| Crystal | Space group | Method | Result |
|---|---|---|---|
| Na2Ni(CO3)(SO4) | P2_1/m, #11 | r2SCAN+U | volume 12.6 Å³/atom |
| sodium yttrium borohydride | C222_1, #20 | HSE06 hybrid DFT | calculated band gap 7.22 eV |